Calculated properties

According to r²SCAN+rVV10 with HSE06 band edges, C2/c Bi2Ti4O11 (20-1) covered by P-3m1 HfS2 (0001) has a barrier height for holes going from HfS2 to Bi2Ti4O11 of 1.06 eV and a barrier height for electrons going from Bi2Ti4O11 to HfS2 of -0.656 eV. According to r²SCAN+rVV10 with HSE06 band edges, Pnma MoO3(100) on P4/nmm SrHBr(001) has a barrier height for holes going from MoO3 to SrHBr of -1.94 eV and a barrier height for electrons going from SrHBr to MoO3 of -3.51 eV.